Simulation summary

HfZrO4 (Pc), La on Zr's site next to W on Hf's site, polar orthorhombic phase, Hf and Zr in alternate (001) planes, charge 0, spin 1/2, about C1 symmetry, nucleus: W with 7 O at 1.85 to 2.28 Å, part of the defect and with the most spin; PBEsol on HSE06 geometries (remark: transition-metal guests' couplings missed their lab check; much of the isotropic part may be the PAW potential's error; the PAW potential made test molecules' isotropic parts too large; the orbital term is left out, and may be large; the isotropic part lacks core polarization); isotropic ¹⁸³W hyperfine coupling a: -111 MHz